First-principles data

TaIr2AlSb2(101) surface (I-42d); r²SCAN+rVV10; work function: 4.7 eV
Ti12Pt2Au4C9 (P-3m1), (0001) surface; r2SCAN meta-GGA; work function: 3.6 eV
ScNi (Pm-3m), (211) surface, no spin; r2SCAN meta-GGA; work function: 3.3 eV
Mg3Ni5Pt (P6322), (10-10) surface; r2SCAN meta-GGA; work function: 4.0 eV
Ni2PdGa3(041) surface (Cmmm), non-spin-polarized; r2SCAN meta-GGA; work function: 4.6 eV
YRh5(11-22) surface (P6/mmm); r2SCAN meta-GGA; work function: 4.3 eV
Ca2Pd2Ga(112) surface (Immm); r2SCAN meta-GGA; work function: 3.3 eV
TaNb2Ge2C2(0001) surface (P63/mmc); r2SCAN meta-GGA; work function: 5.6 eV
Pd2CuAg(102) surface (P4/mmm); r²SCAN+rVV10; work function: 5.0 eV
Ti2CoAl3(112) surface (P-4m2); r2SCAN meta-GGA; work function: 4.3 eV
TaPt (P4/mmm), (201) surface; r2SCAN meta-GGA; work function: 4.7 eV
CuHgCdTe3(104) surface (C2/m); r²SCAN+rVV10; work function: 5.1 eV